Simulation summary

We ran HSE06 on BaMgPH (P4/nmm) and found that its bulk modulus is 42 GPa.

We ran GW (G0W0@PBE) on C14H8Se2 (P21/c) (pressure: 6 GPa) and found that its theoretical band gap is 3.4 eV.

We ran r2SCAN0 on C22H12S2 (P1) and found that its theoretical smallest direct gap is 2.475 eV.

We ran MACE-MPA-0 (machine-learned potential) on TaTiAl10 (R-3) (-1.5% isotropic strain within the (11-20) plane) and found that its energy relative to the unstrained cell is 5.365 meV/atom and its mean in-plane stress, positive in tension is -3.750 GPa.